Calculated properties

| Compound | Space group | System | Functional | Result |
|---|---|---|---|---|
| c-In2O3 | - | nitrogen-silicon pair (N(O)–Si(In)), defect charge +3, C1 point symmetry | PBEsol at r2SCAN's lattice | d(N–O) at the defect 1.354 Å; mean separation of the defect's silicon atom from 2 neighbouring oxygen atoms 1.742 Å |
| monoclinic HfO2 | No. 14 | magnesium-nitrogen pair (Mg(Hf)–N(O)), charge state 0, 3-fold coordinated O site, C1 symmetry | DFT (r2SCAN) | d(N–O) at the defect 1.386 Å; net μ_spin 1 μ_B |